DFT results

| formula | space group | method | log moment slope with log volume | hydrostatic bulk modulus [GPa] |
|---|---|---|---|---|
| Mg4 Sc1 Y3 | P4/mmm | r²SCAN | 1.07 | 45.4 |
| C3 S2 Sc6 | C2/m | r²SCAN | 1.28 | 109 |
| PaOICl | R3m | r2SCAN+rVV10 | 0.06 | 30.9 |
| Nb6VMo5 | Immm | r²SCAN | 3.56 | 206 |
| Ba1 Ge1 Mn1 | P4/nmm | r²SCAN | 0.14 | 28.3 |
| Al1 Mn1 Ni4 | C2/m | r²SCAN | 0.90 | 180 |
| Cu2 Mn1 Te4 Zn1 | I4̄2m | r2SCAN+rVV10 | 0.62 | 53.3 |
| In3 Ru1 Sc4 | P4/mmm | r²SCAN | 0.38 | 83.2 |